DFT results

r2SCAN+rVV10 predicts that PdSO3 (space group P21/m) (at T = 300 K) has a median speed (heat carriers along the worst direction) of 1.6 km/s and a median lifetime (heat carriers along the worst direction) of 11 ps.
r2SCAN+U gives V2SiO5 (space group Fddd) (at T = 300 K) a median speed (heat carriers along the best direction) of 3.3 km/s and a median lifetime (heat carriers along the best direction) of 4.2 ps.
r2SCAN+rVV10 gives Ca2GaSbSe5 (space group Cmc21) (at T = 300 K) a median speed (heat carriers along the worst direction) of 1.4 km/s and a median lifetime (heat carriers along the worst direction) of 6.8 ps.
r2SCAN+rVV10 gives Sr3Al2P4 (space group Pnnm) (at 600 K) a median speed (heat carriers along the best direction) of 2.2 km/s and a median lifetime (heat carriers along the best direction) of 5.4 ps.
r2SCAN+rVV10 gives AsTe (space group P-1) (at T = 300 K) a median speed (heat carriers along the worst direction) of 0.87 km/s and a median lifetime (heat carriers along the worst direction) of 6.6 ps.
r2SCAN+rVV10 gives InGeAsS (space group P3m1) (at T = 600 K) a median speed (heat carriers along the worst direction) of 0.89 km/s and a median lifetime (heat carriers along the worst direction) of 37 ps.
r2SCAN meta-GGA predicts that Al2(HPO3)3 (space group P63/m) (at T = 600 K) has a median speed (heat carriers along the best direction) of 3.5 km/s and a median lifetime (heat carriers along the best direction) of 3.7 ps.
r2SCAN+rVV10 gives BaCaZnP2 (space group Cmc21) (at 300 K) a median speed (heat carriers along the best direction) of 1.5 km/s and a median lifetime (heat carriers along the best direction) of 8.4 ps.
r2SCAN+U gives CrSiF6 (space group P-1) (at T = 300 K) a median speed (heat carriers along the worst direction) of 2.3 km/s and a median lifetime (heat carriers along the worst direction) of 3.8 ps.
r2SCAN meta-GGA gives MnCr2Se3S (space group Cm) (at T = 300 K) a median speed (heat carriers along the worst direction) of 1.6 km/s and a median lifetime (heat carriers along the worst direction) of 11 ps.
r2SCAN+rVV10 gives CrPSe3S (space group C2/m) (at T = 600 K) a median speed (heat carriers along the best direction) of 1.9 km/s and a median lifetime (heat carriers along the best direction) of 12 ps.
r2SCAN+U predicts that SrMnTeO6 (space group P312) (at T = 300 K) has a median speed (heat carriers along the worst direction) of 1.8 km/s and a median lifetime (heat carriers along the worst direction) of 15 ps.